Calculated properties

compound & system & functional & remark & quadrupole coupling C_Q of ¹⁷O [MHz] & field-gradient asymmetry η \\
\hline
amorphous InGaZnO4 & O atom (bonded to 3 In and 1 Ga; 3.10 Å from the defect) at an O vacancy holding two H (charge +2; as one H on metal and a hydroxyl; the missing O was bonded to 3 In and 1 Zn; nearest metals In at 2.0 Å, In at 2.3 Å, In at 2.4 Å, Zn at 2.4 Å and Zn at 3.0 Å) & DFT-r2SCAN & such values missed their lab check; a learned potential made the glass & -1.92 & 0.33 \\